First-principles data

## MoIr4Cu3Al4 in C2
PET-OMat-S (machine-learned potential) results
shear modulus (VRH average): 72.93 GPa
aggregate Young's modulus Y (VRH): 193.6 GPa
Poisson's ratio νH in the Hill approximation: 0.327
polycrystalline P-wave velocity: 4.972 km s⁻¹
polycrystalline transverse sound velocity: 2.519 km s⁻¹
Debye temperature from elastic constants: 348.8 K

## TaMo3Ge4Si4 in Pm, gallium atom occupying a silicon lattice site (next to 3 Ge, 3 Mo, 2 Si and 1 Ta), x_Ga = 12.5%
HSE06 results
density of states within about 0.4 eV of the Fermi energy: 0.221 states/eV per atom

## SrPd6Sb4 in P-6m2, neutral palladium-on-antimony antisite defect (9-fold site), 33-atom supercell
HSE06 results
density of states within about 0.4 eV of the Fermi energy: 0.395 states/eV per atom

## Hf2ZrNbS8 in P3m1, As substituting for S (site 1 of 8), 1 in 24
vdW-DF2 results
density of states within about 0.4 eV of the Fermi energy: 0.309 states/eV per atom

## Sc3In2Al2N7 in R-3m, Zn substituting for In, 16.7% Zn
PBEsol results
remark: doubtful: two programs disagree under PBEsol
total spin magnetic moment of the cell: 0.368 μ_B

## Ge5Si in P31m, In substituting for Si, 1 in 6
HSE06 results
theoretical largest energy gap near the Fermi level: 0.346 eV
theoretical energy of the lowest unoccupied state relative to the highest occupied state: 0.000 eV

## InGa4P4Sb in Imm2, (100) surface, 6.0 Å film
r2SCAN results
electron affinity χ: 4.70 eV

## PdNiGe in P4/nmm, iron atom occupying a nickel lattice site, x_Fe = 25%
OFR2 results
density of states within about 0.4 eV of the Fermi energy: 0.387 states/eV per atom
spin polarization P close to the Fermi level: -46.91 %
total spin magnetic moment of the cell: 1.689 μ_B
maximum local spin moment: 1.878 μ_B

## Sb3Te2S in P-3m1, neutral interstitial boron, 48-atom supercell
LDA results
remark: doubtful
total spin magnetic moment of the cell: 0.001 μ_B
maximum local spin moment: 0.001 μ_B

## Ta3W3Mo in R3m, (11-20) surface, 9.0 Å slab
MACE-MPA-0 (machine-learned potential) results
surface energy: 2.92 J/m2

## RhPCl2, freestanding sheet
HSE06 results
remark: doubtful
electron affinity χ: 4.58 eV

## Rh2Pt5 in C2/m
PET-OMat-S (machine-learned potential) results
enthalpy of formation: -0.02 eV/atom

## Cu4MnSi2S7 in P1
r2SCAN results
length of lattice vector a: 5.325 Å
b: 6.346 Å
lattice parameter c: 8.297 Å

## NbRu5Al4 in P4/mmm, (110) surface, 8.6 Å slab
rev-vdW-DF2 results
remark: doubtful: it includes the strain energy of another functional's geometry
surface energy: 2.49 J/m2

## KNOF2 in Pnma, (100) surface, 6.9 Å slab
r2SCAN results
theoretical minimum direct energy gap: 3.828 eV

## HfZr3NbN5 in Imm2
SevenNet-l3i5 (machine-learned potential) results
remark: without LO-TO splitting
top zone-centre optical mode: 511 1/cm

## LiBa3Ru2O9 in P-3m1, neutral oxygen vacancy (next to 2 Ru), 30-atom supercell
LDA results
density of states within about 0.4 eV of the Fermi energy: 0.606 states/eV per atom

## PtNi2Cu5 in Pbam, Zn substituting for Pt, 1 in 4
PBEsol results
substitution energy E_sub: -0.23 eV

## Au7Al5 in C2/m, Pd substituting for Au (next to 4 Al and 9 Au), 1 in 21
LDA results
density of states within about 0.4 eV of the Fermi energy: 0.267 states/eV per atom

## In3GaSe4 in Cm
HISS+SOC results
theoretical minimum direct energy gap: 1.528 eV
directionally averaged hole effective mass (harmonic mean): 0.285 m0

## BaLaNiRuO6 in I-4
PBEsol+DMFT results
maximum dynamically screened moment of a d shell in the paramagnetic state: 2.406 μ_B
maximum instantaneous local moment of a d shell: 2.707 μ_B

## Ca6NbO8 in I4/mmm, neutral niobium self-interstitial, 30-atom supercell
PBEsol results
density of states within about 0.4 eV of the Fermi energy: 0.366 states/eV per atom

## HfTi3C2 in P63/mmc, neutral interstitial hydrogen, 48-atom supercell
r2SCAN+SOC results
density of states within about 0.4 eV of the Fermi energy: 0.584 states/eV per atom

## CaPd2Sn in P63/mmc, (10-10) surface, 11.8 Å slab
vdW-DF-C09 results
theoretical VBM–CBM gap: 0.00 eV